First-principles data

1. tetragonal Cu3Sn in I4/mmm, Li at the Cu position (LiCu) (site 2 of 2), on 1 of 24 sublattice sites: HSE06 energy of substitution -0.5 eV
2. orthorhombic Ni3Sn2Sb in Cmcm, (100) surface, 11.8 Å thin film: r2SCAN average nearest-neighbor distance 2.536 Å, geometric slab thickness excluding atomic radii 9.859 Å, minimum nearest-neighbour distance 2.495 Å